Simulation summary

Formula	Case	Method	Remark	Result
initially clean amorphous InGaZnO4 with 7.7 O atoms per nm² each replaced by 2 F	1.16 nm² slab cell	r2SCAN+rVV10	a rebuilt layer, which a real surface needn't reach; from a provisional projection; one patch of a glass that a learned potential made	initial-state average ICOHP of the back bonds to O left unbroken, for surface Ga that gains 1 added F neighbors -5.64 eV; average Ga-O back-bond ICOHP after surface modification (unbroken bonds, surface Ga with 1 added F) -5.58 eV
initially bare anatase TiO2(101), after replacing 7.8 O per nm² by S	1.16 nm² slab cell	r2SCAN+rVV10	from a provisional projection	initial-state average ICOHP of the back bonds to O left unbroken, for surface Ti that gains 2 added S neighbors -4.17 eV; average Ti-O back-bond ICOHP after surface modification (unbroken bonds, surface Ti with 2 added S) -4.38 eV
initially clean monoclinic HfO2(-111) with 0.8 HCl per nm² adsorbed	1.31 nm² slab cell	r2SCAN+rVV10	from a provisional projection	initial-state average ICOHP of the back bonds to O left unbroken, for surface Hf that gains 1 added Cl neighbors -4.89 eV; average Hf-O back-bond ICOHP after surface modification (unbroken bonds, surface Hf with 1 added Cl) -4.28 eV
initially bare amorphous Al2O3, after replacing 7.2 O per nm² by 2 Cl each	1.11 nm² cell	r2SCAN+rVV10	a rebuilt layer, which a real surface needn't reach; from a provisional projection; one patch of a glass that a learned potential made	initial-state average ICOHP of the back bonds to O left unbroken, for surface Al that gains 2 added Cl neighbors -5.52 eV; average Al-O back-bond ICOHP after surface modification (unbroken bonds, surface Al with 2 added Cl) -5.58 eV
F-terminated α-cristobalite SiO2(101) surface (4.9 F/nm²) after replacement of 1.2 O atoms per nm² with 2 F each	1.63 nm² slab cell	r2SCAN+rVV10	from a provisional projection	initial-state average ICOHP of the back bonds to O left unbroken, for surface Si that gains 1 added F neighbors -9.09 eV; average Si-O back-bond ICOHP after surface modification (unbroken bonds, surface Si with 1 added F) -9.24 eV
initially bare monoclinic ZrO2(-111), after adsorbing 6.8 HBr per nm²	1.33 nm² cell	r2SCAN+rVV10	a rebuilt layer, which a real surface needn't reach; from a provisional projection	initial-state average ICOHP of the back bonds to O left unbroken, for surface Zr that gains 1 added Br neighbors -3.89 eV; average Zr-O back-bond ICOHP after surface modification (unbroken bonds, surface Zr with 1 added Br) -4.11 eV
initially bare MgO(100), after adsorbing 0.7 HCl per nm²	1.41 nm² cell	r2SCAN+rVV10	from a provisional projection	initial-state average ICOHP of the back bonds to O left unbroken, for surface Mg that gains 1 added Cl neighbors -1.37 eV; average Mg-O back-bond ICOHP after surface modification (unbroken bonds, surface Mg with 1 added Cl) -1.19 eV
hydroxyl-terminated cubic bixbyite In2O3(111) carrying 3.4 bridging OH groups per nm², after 2.3 OH groups per nm² were each replaced by one F	1.78 nm² slab cell	r2SCAN+rVV10	from a provisional projection	initial-state average ICOHP of the back bonds to O left unbroken, for surface In that gains 1 added F neighbors -3.46 eV; average In-O back-bond ICOHP after surface modification (unbroken bonds, surface In with 1 added F) -3.50 eV